Formula & System & Functional & Remark & Initial-state chemical shift of the O 1s binding energy from its mean in the defect-free film [eV] & O 1s binding energy shift in the initial-state approximation, relative to the same atom without the defect [eV] \\
\hline
InGaZnO$_{4}$ (amorphous, quench rate = 270 K/ps) & O atom (bonded to 2 In and 1 Ga; 3.28 Å from the defect) at an O vacancy (charge +2; the missing O was bonded to 2 In, 1 Ga and 1 Zn; nearest metals In at 2.3 Å, Zn at 2.5 Å, In at 3.0 Å, Ga at 3.3 Å and Ga at 3.4 Å) & r2SCAN meta-GGA & not checked against measurements; a learned potential made the glass; includes a lasting rearrangement of the glass; without the cell's charged background, about 0.2 eV higher per unit of positive charge; with the core hole its sign may differ & 0.22 & 0.41 \\